DFT results

amorphous multicomponent oxide with In, Ga and Zn cations in a mole ratio of 2:3:1, In atom (with a share of the trapped electrons; neighbours O at 2.13, 2.16, 2.41 and 2.50 Å; nearest metal In at 2.92 Å; 2.57 Å from the defect) at interstitial H (charge -1; as a hydroxyl; nearest metals Ga at 2.4 Å, Ga at 2.5 Å, In at 2.6 Å, Ga at 2.7 Å and In at 2.9 Å) | LAK ΔSCF on r2SCAN geometries (remark: not checked against measurements; a learned potential made the glass; it may ionize in a larger cell; metals trap two of the electrons, and in HSE06 such forms are almost never as stable as charge +1; without the cell's charged background, about 0.2 eV higher per unit of positive charge) | In 3d binding energy relative to the average for indium in the defect-free film: -0.59 eV